Calculations on a (210) slab of CsAgZrS₃ in P2₁/m, #11 with r2SCAN+rVV10 yield an E_surf of 0.5 J m-2.
Calculations on a (203) slab of Mg₃Sc₄O₉ in C2/m, #12 with DFT-PBEsol yield an E_surf of 1.5 J m-2.